First-principles data

- Cd2Mg2S3Se in P3m1: DFT-r2SCAN lowest optical phonon frequency at Γ (imaginary shown as negative) 33.55 cm-1
- Mo5Sc in Cmmm: DFT-PBEsol lowest optical phonon frequency at Γ (imaginary shown as negative) 180.0 cm-1